Calculated properties

r2SCAN+rVV10 gives BaGaSb (space group No. 156) an elastic constant C11 of 71.7 GPa, an elastic constant C12 of 21.0 GPa, an elastic constant C13 of 29.3 GPa, an elastic constant C33 of 55.3 GPa, an elastic constant C44 of 34.3 GPa and an elastic constant C14 of -16.1 GPa.